First-principles data

When a shorted capacitor of polar (Pca21) Hf0.5Zr0.5O2 (001) between Ti-ended TiN(111) electrodes (8 cation planes thick, ordered alloy, rock-salt TiN strained to fit the film, abrupt single-domain model, polarization counted from cubic fluorite, with 1 O added for each outermost cation at its top interface, polarized toward the top interface, planes counted from the interface that the polarization points away from) is calculated with r2SCAN+rVV10 (remark: not checked against measurements), the density of states at the Fermi level in cation plane 1 is 0.21 per eV per cation, the density of states at the Fermi level in cation plane 2 is 0.013 per eV per cation, the density of states at the Fermi level in cation plane 3 is 0.0020 per eV per cation, the density of states at the Fermi level in cation plane 4 is 0.00030 per eV per cation, the density of states at the Fermi level in cation plane 5 is 0.00056 per eV per cation and the density of states at the Fermi level in cation plane 6 is 0.0055 per eV per cation. We ran r2SCAN+rVV10 on a ferroelectric Pca2_1 Hf0.5Zr0.5O2(001) film sandwiched between Rh(110) electrodes under short-circuit conditions (8 cation planes thick, ordered alloy, fcc Rh strained to fit the film, abrupt single-domain model, polarization counted from cubic fluorite, polarized from bottom to top, with one O moved from the film's outermost layer into the electrode at the top interface, one per 79 Å², neutral cell, planes counted from the interface that the polarization points away from) (remark: not checked against measurements) and found that its density of states at the Fermi level in cation plane 1 is 0.047 per eV per cation, its density of states at the Fermi level in cation plane 2 is 0.0043 per eV per cation, its density of states at the Fermi level in cation plane 3 is 0.00023 per eV per cation, its density of states at the Fermi level in cation plane 4 is 1.8e-05 per eV per cation, its density of states at the Fermi level in cation plane 5 is 3.6e-05 per eV per cation and its density of states at the Fermi level in cation plane 6 is 0.00047 per eV per cation. We ran r2SCAN+rVV10 on a ferroelectric Pca2_1 Hf0.5Zr0.5O2(001) film sandwiched between W(110) electrodes under short-circuit conditions (8 cation planes thick, ordered alloy, bcc W strained to fit the film, abrupt single-domain model, polarization counted from cubic fluorite, with Ta in place of all the outermost cations and 1/2 O added for each outermost cation at its top interface, polarized toward the top interface, planes counted from the interface that the polarization points away from) (remark: not checked against measurements) and found that its density of states at the Fermi level in cation plane 1 is 0.12 per eV per cation, its density of states at the Fermi level in cation plane 2 is 0.0073 per eV per cation, its density of states at the Fermi level in cation plane 3 is 0.00041 per eV per cation, its density of states at the Fermi level in cation plane 4 is 4.1e-05 per eV per cation, its density of states at the Fermi level in cation plane 5 is 8.7e-05 per eV per cation and its density of states at the Fermi level in cation plane 6 is 0.00093 per eV per cation. We ran r2SCAN+rVV10 on a shorted capacitor of polar (Pca21) Hf0.5Zr0.5O2 (001) between Mo(110) electrodes (8 cation planes thick, ordered alloy, bcc Mo strained to fit the film, abrupt single-domain model, polarization counted from cubic fluorite, polarized from bottom to top, with one O vacancy between cation planes 5 and 6 from the bottom, on a site that is fourfold in the bulk, one per 79 Å², neutral cell, planes counted from the interface that the polarization points away from) (remark: not checked against measurements) and found that its density of states at the Fermi level in cation plane 1 is 0.097 per eV per cation, its density of states at the Fermi level in cation plane 2 is 0.0057 per eV per cation, its density of states at the Fermi level in cation plane 3 is 0.00032 per eV per cation, its density of states at the Fermi level in cation plane 4 is 9.4e-05 per eV per cation, its density of states at the Fermi level in cation plane 5 is 0.0013 per eV per cation and its density of states at the Fermi level in cation plane 6 is 0.0016 per eV per cation.